| crystal | space group | system | method | remark | result |
|---|---|---|---|---|---|
| silicon carbide | F-43m | He_i at the Si core of the Lomer edge dislocation, Burgers vector 1/2⟨110⟩, line along ⟨110⟩, glide plane (001), core structure: 5/7 ring, one defect per 12.3 Å of line | HSE06 on r2SCAN geometries | the same calculation in r2SCAN missed its lab check in Si; the crystal between the cell's cores is strongly sheared | Eb to the dislocation (Eb > 0 attractive), EF − E_VBM = 0.34 eV 1.47 eV; Eb to the dislocation (Eb > 0 attractive), EF − E_VBM = 2.18 eV 1.47 eV |
| indium phosphide | F-43m | F_i at the 90° P-core Shockley partial, Burgers vector 1/6⟨112⟩, line along ⟨110⟩, glide plane (111), core structure: glide set, with the double-period reconstruction, one defect per 16.7 Å of line | HSE06 on r2SCAN geometries | the same calculation in r2SCAN missed its lab check in Si; includes the potential of a charged line, which depends on the cell | segregation energy to the dislocation for charge state -1, sign chosen so that positive means attraction 0.85 eV |
| Ge | Fd-3m | interstitial Na at the Lomer edge dislocation, Burgers vector 1/2⟨110⟩, line along ⟨110⟩, glide plane (001), core structure: 5/7 ring, one defect per 16.1 Å of line | r2SCAN meta-GGA | this method missed its lab check in Si; the clean dislocation would itself be charged; the crystal between the cell's cores is strongly sheared | segregation energy to the dislocation for charge state +1, sign chosen so that positive means attraction 1.31 eV |
| Si | Fd-3m | Fe on Si's site at the 90° Shockley partial, Burgers vector 1/6⟨112⟩, line along ⟨110⟩, glide plane (111), core structure: glide set, with the single-period reconstruction, one defect per 15.4 Å of line | dielectric-dependent r2SCAN hybrid on r2SCAN geometries | the same calculation in r2SCAN missed its lab check | binding energy to the dislocation (positive = attractive) for a mid-gap Fermi level, charge state 0 at the core and -1 in the bulk 1.25 eV |
| gallium arsenide | F-43m | arsenic on the gallium site at the undissociated screw dislocation, Burgers vector 1/2⟨110⟩, line along ⟨110⟩, core structure: glide set, reconstructed with a double period, one defect per 16.0 Å of line | HSE06 on r2SCAN geometries | the same calculation in r2SCAN missed its lab check in Si | binding energy to the dislocation (positive = attractive) for a mid-gap Fermi level, charge state 0 at the core and +1 in the bulk 1.35 eV; segregation energy to the dislocation for charge state +2, sign chosen so that positive means attraction 1.29 eV; segregation energy to the dislocation for charge state +1, sign chosen so that positive means attraction 1.25 eV; segregation energy to the dislocation for charge state 0, sign chosen so that positive means attraction 1.53 eV |
| gallium antimonide | F-43m | P substituting for Sb at the Ga core of a 90° Shockley partial, Burgers vector 1/6⟨112⟩, line along ⟨110⟩, glide plane (111), core structure: glide set, with the double-period reconstruction, one defect per 17.3 Å of line | HSE06 on r2SCAN geometries | the same calculation in r2SCAN missed its lab check in Si; an electronic state is unsure | Eb to the dislocation (Eb > 0 attractive), EF − E_VBM = 0.1 eV 0.27 eV; Eb to the dislocation (Eb > 0 attractive), EF − E_VBM = 0.68 eV 0.27 eV |
| gallium nitride | P63mc | As_N at the perfect basal screw dislocation, Burgers vector 1/3⟨11-20⟩, line along ⟨11-20⟩, core structure: shuffle set, in the middle of a six-membered ring, one defect per 12.7 Å of line | r2SCAN meta-GGA | this method missed its lab check in Si | Eb to the dislocation (Eb > 0 attractive), EF − E_VBM = 0.16 eV 2.33 eV; Eb to the dislocation (Eb > 0 attractive), EF − E_VBM = 2.15 eV 1.28 eV |
| aluminum nitride | P63mc | interstitial carbon at an a-type threading edge dislocation (TED), Burgers vector 1/3⟨11-20⟩, line along [0001], glide plane (1-100), core structure: 4 ring, one defect per 10.0 Å of line | HSE06 on r2SCAN geometries | the same calculation in r2SCAN missed its lab check in Si; the clean core has a lower form, which was corrected for; the core shifts or is rebuilt, so it depends on the defects' spacing | segregation energy to the dislocation for charge state 0, sign chosen so that positive means attraction 4.95 eV; segregation energy to the dislocation for charge state +2, sign chosen so that positive means attraction 5.35 eV; segregation energy to the dislocation for charge state +1, sign chosen so that positive means attraction 4.82 eV; segregation energy to the dislocation for charge state -1, sign chosen so that positive means attraction 5.73 eV; segregation energy to the dislocation for charge state -2, sign chosen so that positive means attraction 6.37 eV |
| Ta | Im-3m | Ru on Ta's site at the ⟨100⟩ edge dislocation, Burgers vector ⟨100⟩, line along ⟨011⟩, glide plane (011), one defect per 9.3 Å of line | RPBE on PBEsol geometries | the same calculation in r2SCAN missed its lab check | dislocation binding energy Eb (Eb > 0 means attraction) 0.72 eV |
| aluminum arsenide | F-43m | B substituting for Al at the As core of a 30° Shockley partial, Burgers vector 1/6⟨112⟩, line along ⟨110⟩, glide plane (111), core structure: glide set, with its core atoms paired along the line, one defect per 16.1 Å of line | dielectric-dependent r2SCAN hybrid on r2SCAN geometries | the same calculation in r2SCAN missed its lab check in Si | segregation energy to the dislocation for charge state 0, sign chosen so that positive means attraction 0.32 eV |
| gallium phosphide | F-43m | Cu_Ga at the Ga core of the 30° Shockley partial dislocation, Burgers vector 1/6⟨112⟩, line along ⟨110⟩, glide plane (111), core structure: glide set, with its core atoms paired along the line, one defect per 15.4 Å of line | HSE06 on r2SCAN geometries | the same calculation in r2SCAN missed its lab check in Si | binding energy to the dislocation (positive = attractive) for a mid-gap Fermi level, charge state 0 at the core and -2 in the bulk 0.95 eV; segregation energy to the dislocation for charge state 0, sign chosen so that positive means attraction 2.17 eV; segregation energy to the dislocation for charge state -2, sign chosen so that positive means attraction -0.09 eV |